DFT results

When tetragonal Zn11Sc in I41/amd is calculated with r2SCAN, the bulk modulus B0 is 97 GPa.